Relaxed structures from a DFT study of In on P's site near the interface of Al2O3 on In-terminated InP(001)

They can include metastable forms and reference structures, such as a clean host or a free molecule. Learned potentials proposed many of the starting structures, and made any amorphous part.

A periodic cell (Al58H2In57O98P47, charge +3, net moment 1 μB), relaxed in r2SCAN:
262
Lattice="11.8136 0 0 0 11.8136 0 0.3338 0.4991 31.6408" pbc="T T T"
H 4.421 1.573 0.009
O 7.853 10.954 0.166
In 0.215 11.731 0.182
In 5.894 0.228 0.384
In 2.95 2.741 0.371
In 11.246 3.908 0.455
In 8.818 9.334 0.965
In 3.013 8.993 1.16
P 4.525 4.573 1.428
P 7.5 1.792 1.642
P 7.413 7.386 1.69
P 1.495 1.389 1.886
P 1.343 7.344 1.955
P 4.638 10.574 2.039
P 10.603 10.67 2.051
In 5.971 3.231 3.088
In 8.929 0.34 3.244
In 3.152 5.85 3.194
In 0.07 3.075 3.27
In 6.044 8.929 3.38
In 3.064 0.179 3.484
In 8.719 6.29 3.548
In 0.114 9.08 3.479
P 4.615 1.742 4.714
P 1.6 4.528 4.706
P 4.457 7.474 4.707
P 7.536 10.524 4.694
P 10.39 1.715 4.797
P 7.416 4.553 4.753
P 10.442 7.548 4.838
P 1.619 10.497 4.909
In 6.03 0.178 6.205
In 0.071 0.209 6.277
In 3.086 3.109 6.257
In 8.938 3.15 6.308
In 0.147 6.015 6.255
In 5.963 6.073 6.27
In 3.083 8.979 6.319
In 8.943 9.092 6.295
P 7.465 1.645 7.718
P 1.577 1.671 7.709
P 4.514 4.603 7.729
P 10.432 4.62 7.724
P 1.567 7.529 7.726
P 7.449 7.581 7.688
P 4.554 10.525 7.691
P 10.431 10.535 7.734
In 3.049 0.175 9.19
In 8.949 0.191 9.226
In 6 3.134 9.214
In 11.908 3.134 9.216
In 3.047 6.076 9.225
In 8.951 6.123 9.189
In 11.899 9.033 9.204
In 5.996 9.056 9.215
P 7.477 4.644 10.639
P 1.542 10.536 10.643
P 4.503 1.672 10.653
P 10.434 1.662 10.673
P 1.539 4.641 10.668
P 4.528 7.557 10.661
P 10.424 7.571 10.67
P 7.472 10.525 10.669
In 6.014 0.228 12.133
In 3.02 3.164 12.122
In 8.964 3.183 12.12
In 2.996 9.021 12.09
In 8.94 9.041 12.149
In 6.021 6.106 12.17
In 11.888 6.1 12.188
In 11.891 11.992 12.185
P 4.49 10.51 13.479
P 1.52 1.747 13.598
P 7.483 1.741 13.576
P 4.508 4.621 13.591
P 10.419 4.613 13.649
P 1.537 7.609 13.636
P 10.372 10.519 13.63
P 7.519 7.553 13.655
In 3.057 12.031 14.908
In 6.012 9.143 14.978
In 8.936 0.27 15.075
In 5.965 3.15 15.09
In 3.028 6.091 15.055
In 11.783 8.997 15.137
In 11.854 3.155 15.194
In 8.972 6.046 15.187
P 4.621 7.566 16.442
P 1.429 10.721 16.353
P 4.636 1.455 16.457
P 7.287 10.756 16.463
P 7.445 4.553 16.646
P 1.578 4.676 16.583
P 10.409 1.619 16.672
P 10.494 7.431 16.748
In 2.99 9.113 17.447
In 8.822 9.11 17.544
In 3.038 2.913 17.662
In 6.337 6.417 17.952
In 0.353 0.399 18.168
In 8.841 2.967 18.174
O 1.482 7.955 18.33
In 0.485 6.157 18.421
In 6.018 0.347 18.451
O 7.284 8.107 18.593
O 1.48 2.023 18.79
O 7.717 1.423 19.166
O 4.413 3.325 19.163
H 9.603 4.018 19.318
O 2.609 10.187 19.28
O 8.554 10.267 19.347
O 3.304 5.993 19.655
Al 1.25 9.011 19.7
O 4.282 0.703 19.776
O 5.566 10.255 19.777
O 0.635 4.606 19.898
Al 7.076 9.31 19.885
O 11.345 9.356 19.918
Al 4.539 4.842 19.984
O 6.02 5.837 19.962
O 11.489 11.795 20.096
Al 1.062 2.932 20.228
Al 10.032 10.678 20.289
Al 3.91 10.865 20.298
O 11.7 6.982 20.606
Al 4.313 2.253 20.744
Al 7.888 1.459 20.966
O 11.358 2.485 21.037
Al 3.013 6.831 21.116
O 2.221 8.363 21.056
O 6.179 2.218 21.167
O 2.535 2.958 21.215
O 9.457 0.491 21.334
Al 0.38 5.525 21.369
O 7.09 8.271 21.371
Al 10.903 8.363 21.448
Al 6.137 6.746 21.513
O 4.682 4.064 21.594
O 9.528 9.585 21.592
Al 11.317 0.793 21.741
O 8.454 3.102 21.715
O 3.115 10.697 21.968
Al 10.184 3.299 22.122
Al 6.628 3.729 22.129
O 2.041 5.683 22.137
O 4.469 6.918 22.119
O 7.236 12.033 22.199
O 4.19 1.24 22.379
O 10.852 4.932 22.381
O 1.163 0.952 22.561
Al 3.014 4.102 22.563
O 6.845 5.488 22.561
O 9.794 7.423 22.605
Al 8.41 8.618 22.642
O 0.278 9.11 22.613
Al 2.101 9.295 22.57
Al 5.871 1.156 22.826
Al 8.88 11.6 23.022
Al 2.78 12.162 23.007
O 10.775 11.552 23.227
O 10.867 2.441 23.514
O 6.41 2.769 23.622
Al 10.145 6.051 23.612
O 1.554 3.764 23.733
O 2.834 8.15 23.737
O 8.471 10.043 23.834
Al 0.898 2.122 23.904
O 4.062 4.758 23.907
Al 3.774 6.599 23.92
Al 11.694 10.257 23.916
O 7.565 7.75 24.008
O 8.738 1.18 24.224
O 1.697 10.364 24.202
Al 7.106 6.077 24.251
O 8.843 5.243 24.469
O 6.038 0.543 24.634
O 2.737 1.178 24.597
O 11.6 6.397 24.601
Al 7.239 1.83 24.844
Al 1.101 5.168 24.779
O 5.271 6.912 24.806
Al 10.213 1.754 25.125
Al 2.304 8.997 25.189
Al 8.108 8.999 25.239
O 2.502 6.08 25.322
O 10.89 9.588 25.338
O 12.008 1.589 25.423
Al 4.975 4.468 25.376
O 6.691 4.807 25.448
O 6.294 9.617 25.543
O 9.357 7.642 25.79
Al 8.431 4.21 25.92
Al 11.257 7.791 25.857
Al 5.325 8.23 25.977
Al 6.077 11.284 26.028
Al 3.689 1.317 26.06
O 10.125 3.406 26.11
O 4.527 2.923 26.203
O 7.752 2.565 26.336
O 3.642 8.781 26.316
O 1.02 4.349 26.383
O 1.144 8.374 26.356
O 9.711 0.557 26.535
O 8.484 9.815 26.833
Al 10.182 10.58 26.75
O 4.565 11.758 26.806
Al 0.76 1.021 26.923
O 4.392 5.325 26.936
Al 2.534 5.259 27.004
O 12.075 11.21 27.053
O 6.443 7.556 27.246
Al 11.452 3.67 27.254
O 10.993 6.566 27.26
Al 9.229 6.713 27.264
O 2.407 1.348 27.361
O 6.952 12.082 27.416
O 8.502 5.13 27.478
Al 8.397 1.333 27.633
Al 2.543 8.107 27.661
Al 4.623 3.58 27.938
O 11.642 2.063 28.062
O 1.831 6.511 28.079
Al 5.427 6.351 28.195
Al 7.517 8.985 28.176
O 10.734 9.539 28.246
O 2.898 4.034 28.401
O 4.072 7.562 28.508
Al 0.427 10.347 28.526
Al 5.443 11.895 28.544
Al 12.01 6.275 28.628
O 8.75 7.606 28.65
O 5.9 9.821 28.622
O 4.751 1.974 28.69
O 5.949 4.628 28.656
O 1.909 9.412 28.837
Al 7.684 4.372 28.875
O 11.905 4.497 28.863
Al 3.126 1.387 28.988
O 8.375 2.755 28.959
O 9.285 12.26 29.095
Al 10.887 1.134 29.38
O 3.714 11.611 29.449
Al 9.883 8.661 29.539
Al 1.61 3.785 29.591
Al 5.095 8.555 29.554
O 8.339 9.695 29.657
O 12.073 11.662 29.733
O 6.078 7.121 29.878
O 11.449 7.342 29.873
O 6.485 12.105 30.007
Al 2.872 10.254 30.075
Al 8.09 11.355 30.056
O 2.123 2.173 30.175
O 8.013 4.861 30.566
O 4.057 9.176 30.803
O 10.893 2.014 30.92
In 8.978 2.992 31.095
O 10.478 9.238 31.13
O 1.697 4.553 31.178
In 0.477 8.365 31.469
O 1.792 10.356 31.491
In 6.722 6.169 31.582

A periodic cell (Al58H2In57O98P47, charge +4), relaxed in r2SCAN:
262
Lattice="11.8136 0 0 0 11.8136 0 0.3338 0.4991 31.6408" pbc="T T T"
In 11.608 6.443 0.044
H 4.255 1.33 0.079
O 7.343 10.54 0.059
In 0.104 11.52 0.279
In 2.918 2.53 0.385
In 8.536 8.901 0.545
In 5.669 11.76 0.483
In 9.297 4.265 0.803
In 2.88 9.005 0.953
P 4.362 4.427 1.353
P 7.471 1.674 1.516
P 10.289 10.301 1.747
P 1.257 1.387 1.846
P 1.347 7.27 1.812
P 7.087 7.271 1.786
P 4.419 10.444 2.194
In 8.823 0.063 3.078
In 5.808 3.077 3.051
In 3.01 5.8 3.125
In 8.687 5.913 3.228
In 11.715 8.88 3.307
In 2.807 0.088 3.483
In 5.873 8.802 3.456
In 0.112 2.754 3.591
P 4.449 1.601 4.664
P 7.278 4.404 4.669
P 1.504 4.477 4.702
P 4.298 7.319 4.732
P 10.26 7.32 4.659
P 7.422 10.403 4.66
P 10.169 1.466 4.751
P 1.366 10.318 4.799
In 5.863 5.922 6.221
In 11.783 5.942 6.215
In 8.845 8.897 6.183
In 5.907 11.866 6.164
In 2.992 3.006 6.255
In 8.762 3.005 6.251
In 2.893 8.864 6.259
In 11.732 11.83 6.282
P 1.46 1.526 7.64
P 10.308 4.461 7.646
P 7.354 7.435 7.626
P 4.416 10.388 7.614
P 7.333 1.506 7.692
P 4.419 4.484 7.715
P 1.422 7.406 7.695
P 10.281 10.344 7.701
In 8.866 5.992 9.14
In 5.897 8.935 9.144
In 2.959 11.872 9.146
In 5.905 3.015 9.205
In 11.81 3.01 9.164
In 2.942 5.972 9.191
In 11.792 8.909 9.2
In 8.84 11.868 9.19
P 4.417 1.544 10.626
P 10.349 1.53 10.621
P 1.448 4.516 10.623
P 7.407 4.524 10.605
P 4.448 7.444 10.614
P 10.328 7.434 10.648
P 1.467 10.415 10.602
P 7.368 10.393 10.628
In 2.954 3.064 12.089
In 8.909 3.072 12.088
In 5.972 6.015 12.126
In 2.95 8.931 12.061
In 8.859 8.932 12.122
In 5.954 11.936 12.115
In 11.831 11.881 12.142
In 11.828 5.991 12.164
P 4.476 4.518 13.539
P 4.45 10.403 13.47
P 1.48 1.618 13.553
P 7.443 1.632 13.556
P 10.368 4.5 13.626
P 1.49 7.515 13.6
P 7.447 7.46 13.642
P 10.311 10.417 13.588
In 3.027 11.93 14.899
In 3.057 6.048 14.992
In 5.984 9.075 15.002
In 11.814 3.014 15.138
In 5.943 3.071 15.065
In 11.751 8.93 15.099
In 8.926 12.001 15.072
In 8.922 5.954 15.152
P 1.4 10.634 16.348
P 4.646 1.348 16.433
P 1.649 4.511 16.438
P 4.571 7.524 16.47
P 7.304 10.67 16.482
P 7.401 4.494 16.638
P 10.43 1.507 16.676
P 10.467 7.342 16.707
In 2.92 9.045 17.53
In 8.858 9.058 17.606
In 3.105 2.83 17.662
In 6.339 6.408 17.947
In 8.865 2.918 18.119
In 0.542 5.995 18.142
In 0.455 0.338 18.21
O 1.44 7.82 18.38
In 6.041 0.308 18.465
O 7.279 8.093 18.631
O 1.496 2.056 18.795
O 7.756 1.389 19.154
O 4.467 3.32 19.152
H 9.668 3.988 19.221
O 2.523 10.132 19.305
O 8.563 10.251 19.396
O 3.47 6.043 19.637
O 4.272 0.699 19.767
Al 1.12 8.745 19.828
O 5.549 10.245 19.78
O 0.688 4.724 19.86
Al 7.071 9.319 19.903
O 11.262 9.38 19.947
Al 4.644 4.836 19.971
O 6.144 5.808 19.981
O 11.54 11.815 20.117
Al 1.117 3.023 20.211
Al 10.041 10.743 20.308
Al 3.861 10.851 20.267
Al 4.361 2.257 20.735
O 11.914 7.227 20.783
Al 7.955 1.487 20.955
O 11.431 2.556 21.035
O 6.242 2.222 21.138
Al 3.164 6.87 21.099
O 2.368 8.395 21.093
O 2.594 3.035 21.204
O 9.528 0.563 21.326
Al 0.505 5.659 21.34
O 7.16 8.314 21.413
Al 6.241 6.762 21.509
O 4.779 4.084 21.587
Al 10.92 8.511 21.568
Al 11.392 0.855 21.724
O 8.53 3.154 21.68
O 9.55 9.763 21.729
O 3.159 10.764 21.974
Al 10.262 3.385 22.106
Al 6.704 3.76 22.085
O 2.171 5.734 22.108
O 4.591 6.994 22.137
O 7.32 12.06 22.212
O 10.946 5.037 22.311
O 4.251 1.288 22.382
O 1.223 1.022 22.567
Al 3.106 4.16 22.568
O 6.979 5.523 22.559
Al 2.195 9.354 22.572
O 9.822 7.526 22.653
Al 8.424 8.712 22.72
O 0.371 9.255 22.653
Al 5.937 1.188 22.799
Al 2.835 0.414 23.024
Al 8.977 11.595 23.006
O 10.857 11.648 23.241
O 10.933 2.563 23.534
O 6.525 2.797 23.566
Al 10.304 6.131 23.583
O 1.629 3.849 23.759
O 2.913 8.236 23.779
Al 0.981 2.196 23.916
O 4.168 4.865 23.863
Al 3.838 6.683 23.89
O 8.519 10.108 23.933
Al 11.831 10.414 23.959
O 7.582 7.825 24.099
Al 7.356 6.095 24.21
O 1.836 10.498 24.247
O 8.839 1.157 24.265
O 9.028 5.301 24.474
O 6.088 0.598 24.638
O 2.781 1.37 24.572
O 11.752 6.511 24.557
Al 7.323 1.856 24.777
Al 1.203 5.234 24.824
O 5.281 6.914 24.902
Al 10.292 1.801 25.107
Al 2.439 9.119 25.228
Al 8.175 9.09 25.332
O 12.055 1.545 25.401
Al 5.084 4.847 25.372
O 6.848 4.927 25.447
O 2.634 6.089 25.361
O 11.03 9.711 25.377
O 6.358 9.746 25.672
O 9.481 7.746 25.778
Al 11.414 7.911 25.833
Al 8.533 4.237 25.914
Al 3.72 1.655 26.026
Al 5.44 8.29 26.006
O 10.201 3.404 26.112
Al 6.029 11.426 26.094
O 4.652 3.221 26.167
O 7.807 2.605 26.261
O 1.06 4.46 26.447
O 1.286 8.488 26.393
O 3.781 8.902 26.352
O 9.757 0.589 26.715
Al 10.316 10.601 26.841
O 4.566 12.097 26.841
Al 0.853 1.093 26.932
O 4.567 5.593 27.043
O 8.626 9.843 26.957
Al 2.672 5.3 27.055
O 11.175 6.645 27.159
Al 9.426 6.721 27.184
O 0.323 11.304 27.196
O 2.424 1.707 27.305
Al 11.509 3.699 27.267
O 6.594 7.704 27.322
O 8.695 5.154 27.469
O 6.899 12.204 27.502
Al 8.354 1.409 27.572
Al 2.697 8.273 27.742
Al 4.84 3.924 27.887
O 11.684 2.088 28.08
O 2.054 6.607 28.089
O 3.091 4.067 28.316
Al 5.56 6.574 28.314
Al 7.821 8.877 28.27
O 10.896 9.482 28.312
Al 0.398 6.274 28.483
Al 5.315 0.739 28.565
O 8.951 7.506 28.65
O 4.255 7.854 28.609
Al 0.535 10.365 28.63
O 6.169 4.894 28.734
O 4.851 2.427 28.777
O 8.267 2.833 28.81
O 2.149 9.697 28.831
Al 2.999 2.309 28.906
Al 7.886 4.547 28.945
O 11.717 4.583 28.854
O 6.499 9.877 29.037
O 9.081 0.51 29.321
Al 10.806 1.08 29.27
O 3.623 12.26 29.414
Al 10.179 8.402 29.61
O 11.813 7.435 29.694
Al 5.295 8.767 29.7
O 11.911 11.643 29.837
O 8.809 9.617 29.868
Al 7.705 11.053 29.901
O 6.451 0.61 30.029
O 6.164 7.254 30.014
Al 3.033 10.753 30.002
O 1.883 2.801 30.324
Al 12.032 3.586 30.326
O 10.781 2.293 30.602
In 8.414 2.074 30.719
O 8.176 4.867 30.724
O 4.276 9.694 30.735
O 10.132 7.924 31.396
O 2.078 10.85 31.478
O 11.635 4.814 31.585
In 6.607 6.096 31.638

A periodic cell (Al58H2In57O98P47, charge +2), relaxed in r2SCAN:
262
Lattice="11.8136 0 0 0 11.8136 0 0.3338 0.4991 31.6408" pbc="T T T"
H 4.317 1.37 0.031
O 7.428 10.631 0.021
In 11.518 6.555 0.078
In 0.166 11.467 0.346
In 5.755 0.029 0.443
In 2.952 2.516 0.428
In 8.514 9.005 0.608
In 2.927 8.976 0.974
P 4.401 4.434 1.381
P 7.478 1.648 1.596
In 10.345 4.147 1.727
P 7.067 7.309 1.742
P 1.353 7.273 1.844
P 10.316 10.325 1.839
P 1.417 1.242 1.898
P 4.52 10.432 2.132
In 5.912 3.128 3.076
In 8.827 6.064 3.072
In 8.876 0.086 3.19
In 2.979 5.737 3.158
In 11.807 2.661 3.431
In 11.774 8.892 3.369
In 5.877 8.776 3.458
In 2.961 11.842 3.509
P 7.428 4.5 4.621
P 4.543 1.611 4.686
P 1.49 4.337 4.687
P 4.324 7.27 4.743
P 10.299 7.368 4.734
P 7.438 10.361 4.693
P 1.467 10.308 4.845
P 10.264 1.356 4.903
In 3.025 2.99 6.235
In 8.821 3.007 6.205
In 5.943 5.89 6.193
In 11.842 5.883 6.165
In 8.89 8.904 6.228
In 5.957 11.857 6.179
In 2.951 8.816 6.278
In 11.81 11.762 6.352
P 4.458 10.371 7.638
P 1.521 1.511 7.678
P 7.392 1.513 7.695
P 4.475 4.463 7.705
P 10.35 4.452 7.655
P 1.457 7.357 7.701
P 7.384 7.423 7.653
P 10.331 10.308 7.779
In 8.902 5.971 9.131
In 5.942 2.996 9.192
In 11.847 2.997 9.154
In 2.993 5.941 9.172
In 11.835 8.846 9.217
In 5.934 8.919 9.152
In 3.001 11.852 9.159
In 8.884 11.87 9.191
P 4.457 1.531 10.642
P 10.385 1.528 10.64
P 1.487 4.502 10.63
P 7.436 4.507 10.613
P 4.475 7.426 10.625
P 1.498 10.387 10.614
P 7.403 10.389 10.639
P 10.355 7.397 10.679
In 2.981 3.046 12.085
In 8.933 3.06 12.089
In 5.998 5.995 12.119
In 2.975 8.908 12.063
In 8.885 8.918 12.117
In 5.985 11.92 12.118
In 11.858 11.861 12.134
In 11.86 5.959 12.171
P 4.496 4.507 13.548
P 4.471 10.388 13.477
P 1.498 1.605 13.559
P 7.465 1.623 13.569
P 10.389 4.482 13.644
P 7.465 7.448 13.646
P 1.509 7.499 13.613
P 10.331 10.405 13.595
In 3.041 11.914 14.893
In 3.072 6.031 14.996
In 5.999 9.057 15.001
In 11.825 2.987 15.145
In 5.958 3.059 15.065
In 8.935 5.943 15.149
In 11.762 8.912 15.098
In 8.942 11.986 15.072
P 1.404 10.628 16.345
P 4.645 1.344 16.436
P 1.652 4.501 16.442
P 4.578 7.515 16.479
P 7.308 10.662 16.48
P 7.412 4.486 16.642
P 10.438 1.484 16.693
P 10.468 7.335 16.713
In 2.921 9.04 17.527
In 8.862 9.056 17.61
In 3.093 2.815 17.666
In 6.346 6.397 17.946
In 8.867 2.904 18.12
In 0.541 5.988 18.139
In 0.462 0.306 18.233
O 1.432 7.821 18.367
In 6.028 0.306 18.457
O 7.282 8.086 18.629
O 1.479 2.046 18.799
O 7.73 1.396 19.155
O 4.449 3.321 19.152
H 9.66 3.979 19.225
O 2.499 10.145 19.293
O 8.536 10.265 19.386
O 3.427 6.036 19.633
O 4.255 0.702 19.762
Al 1.092 8.744 19.81
O 5.524 10.24 19.759
O 0.655 4.718 19.855
Al 7.052 9.32 19.892
O 11.237 9.383 19.914
Al 4.61 4.838 19.971
O 6.107 5.816 19.976
O 11.516 11.818 20.134
Al 1.086 3.017 20.209
Al 10.013 10.754 20.306
Al 3.84 10.856 20.258
Al 4.338 2.258 20.741
O 11.883 7.224 20.756
Al 7.917 1.495 20.957
O 11.395 2.561 21.025
O 6.211 2.233 21.141
Al 3.123 6.866 21.095
O 2.337 8.396 21.074
O 2.564 3.031 21.198
O 9.49 0.567 21.321
Al 0.462 5.657 21.332
O 7.125 8.318 21.401
Al 6.202 6.769 21.507
Al 10.89 8.509 21.545
O 4.74 4.086 21.585
Al 11.353 0.869 21.741
O 8.496 3.161 21.679
O 9.525 9.747 21.698
O 3.134 10.764 21.957
Al 10.228 3.385 22.109
Al 6.671 3.763 22.099
O 2.125 5.731 22.094
O 4.551 6.991 22.125
O 7.276 12.058 22.196
O 10.905 5.039 22.306
O 4.223 1.281 22.38
O 1.193 1.021 22.563
Al 3.063 4.161 22.565
O 6.931 5.53 22.555
O 9.794 7.524 22.625
O 0.339 9.262 22.625
Al 2.164 9.357 22.555
Al 8.4 8.716 22.705
Al 5.907 1.186 22.82
Al 2.801 0.405 23.024
Al 8.931 11.623 23.012
O 10.815 11.646 23.233
O 10.904 2.538 23.516
O 6.483 2.798 23.576
Al 10.252 6.139 23.581
O 1.589 3.847 23.745
O 2.882 8.239 23.755
Al 0.952 2.19 23.921
O 4.128 4.863 23.856
Al 3.802 6.684 23.903
O 8.492 10.116 23.907
Al 11.797 10.414 23.944
O 7.566 7.835 24.078
O 8.787 1.199 24.225
Al 7.277 6.116 24.218
O 1.81 10.502 24.213
O 8.968 5.31 24.447
O 11.708 6.513 24.538
O 6.061 0.596 24.638
O 2.748 1.362 24.564
Al 7.281 1.868 24.811
Al 1.153 5.235 24.812
O 5.275 6.936 24.861
Al 10.245 1.789 25.122
Al 2.412 9.123 25.207
O 2.581 6.102 25.329
Al 8.153 9.1 25.318
O 12.023 1.553 25.399
Al 5.044 4.787 25.358
O 6.799 4.909 25.426
O 11.009 9.72 25.363
O 6.336 9.749 25.648
O 9.462 7.75 25.753
Al 11.385 7.918 25.827
Al 8.509 4.244 25.892
Al 3.672 1.619 26.037
Al 5.419 8.295 25.998
O 4.616 3.177 26.14
O 10.183 3.43 26.084
Al 6.013 11.423 26.102
O 7.797 2.619 26.28
O 3.753 8.905 26.321
O 1.019 4.459 26.428
O 1.259 8.488 26.359
O 9.724 0.603 26.613
Al 10.295 10.632 26.831
O 4.526 12.059 26.833
Al 0.79 1.117 26.948
O 8.61 9.858 26.919
Al 2.62 5.304 27.041
O 4.499 5.573 26.982
O 11.146 6.651 27.15
Al 9.394 6.747 27.18
O 0.294 11.321 27.197
O 2.376 1.697 27.302
Al 11.467 3.719 27.275
O 6.576 7.684 27.282
O 8.651 5.183 27.424
O 6.877 12.225 27.475
Al 8.364 1.398 27.629
Al 2.665 8.281 27.724
Al 4.772 3.896 27.855
O 11.616 2.101 28.085
O 2.009 6.619 28.07
O 3.036 4.054 28.286
Al 5.525 6.559 28.271
Al 7.802 8.924 28.269
O 10.886 9.516 28.291
Al 0.356 6.302 28.498
Al 5.264 0.703 28.567
O 6.103 4.866 28.629
O 8.93 7.537 28.639
O 4.232 7.843 28.56
O 4.795 2.398 28.742
Al 0.506 10.415 28.655
O 8.299 2.852 28.829
O 2.112 9.698 28.803
Al 2.962 2.28 28.917
Al 7.804 4.538 28.856
O 11.714 4.603 28.855
O 6.44 9.872 28.98
O 9.091 0.536 29.219
Al 10.763 1.134 29.347
O 3.545 12.239 29.406
Al 10.138 8.484 29.589
O 11.742 7.448 29.697
Al 5.288 8.738 29.67
O 8.748 9.675 29.764
Al 7.727 11.154 29.866
O 11.892 11.693 29.876
O 6.342 0.522 29.991
O 6.127 7.201 29.977
Al 3.02 10.707 30.001
O 1.9 2.802 30.338
Al 12.103 3.66 30.346
O 10.796 2.413 30.623
O 8.06 4.802 30.613
O 4.251 9.632 30.713
In 8.631 2.694 30.908
O 10.171 8.196 31.372
O 2.045 10.724 31.462
O 11.897 4.901 31.599
In 6.687 6.077 31.622
